Computed values

r2SCAN+rVV10 run on Zr on W's site beside an adatom of H in free-standing monolayer 2H-WS2 (remark: the same atoms are lower as another defect; not checked against measurements) finished: binding energy (positive if they attract) (between neutral defects) = 1.57 eV
HSE06 hybrid DFT run on P_S–V_S complex with both defects in the same S plane of free-standing monolayer 2H-MoS₂ (remark: not checked against measurements) finished: binding energy (positive if they attract) (between neutral defects) = 0.13 eV
r2SCAN+rVV10 run on (Ta_WV_Se) pair in suspended monolayer 2H-WSe₂ (remark: not checked against measurements) finished: binding energy (positive if they attract) (between neutral defects) = 0.07 eV
r2SCAN+rVV10 run on O_Se–V_Se complex with both defects in the same Se plane of free-standing monolayer 2H-MoSe₂ (remark: not checked against measurements) finished: binding energy (positive if they attract) (between neutral defects) = 0.04 eV
HSE06 hybrid DFT run on Sn on B's site beside a vacancy of N in free-standing monolayer h-BN (remark: depends on the cell's size; not checked against measurements) finished: binding energy (positive if they attract) (between neutral defects) = 5.39 eV